First-principles data

## (101) surface of α-cristobalite SiO$_2$ bearing 2.4 trimethylsiloxy and 2.4 OH groups per square nanometer, reacted ClF3 (split into CH3Cl (with CH3 from the slab, with no bond to the surface), CH3F (with CH3 from the slab, with no bond to the surface) and 2 × F (on Si)), 0.61 nm⁻² coverage
r²SCAN on r²SCAN+rVV10 geometries results
remark: one of several forms of this termination; other products may be lower
adsorbate-induced vacuum level shift relative to the adsorbate-free surface: 0.19 eV

## hydroxylated α-Al$_2$O$_3$(0001) surface with 15.3 bridging OH groups per nm², intact adsorbed AlBr3, 0.73 nm⁻² coverage
r²SCAN on r²SCAN+rVV10 geometries results
adsorbate-induced vacuum level shift relative to the adsorbate-free surface: 2.12 eV